{"compound": "MoOBrCl3", "space_group": "P1", "method": "HSE06", "theoretical bandgap energy [eV]": 1.67}
{"compound": "Hf2TiVTe8", "space_group": "C2/m", "method": "LDA", "theoretical bandgap energy [eV]": 0.00}
{"compound": "K2Na2ThO4", "space_group": "C2/m", "system": "(001)-oriented surface, slab thickness = 7.1 Å", "method": "r²SCAN", "theoretical bandgap energy [eV]": 1.97}
{"compound": "Sc2Te3", "space_group": "R-3c", "system": "(0001) surface, 9.9 Å film", "method": "GW (G0W0@r2SCAN)", "theoretical bandgap energy [eV]": 2.11}
{"compound": "In2SeS4", "space_group": "I4/m", "method": "LDA", "theoretical bandgap energy [eV]": 1.56}
{"compound": "Sr3In4Al2", "space_group": "C2/m", "system": "(010)-oriented surface, slab thickness = 4.9 Å", "method": "HSE06", "theoretical bandgap energy [eV]": 0.00}
{"compound": "HfSn3Te4", "space_group": "I4mm", "method": "HSEsol", "theoretical bandgap energy [eV]": 0.00}
{"compound": "CaMgPt2Al", "space_group": "I-4m2", "system": "(100)-oriented surface, slab thickness = 12.3 Å", "method": "HSE06", "theoretical bandgap energy [eV]": 0.00}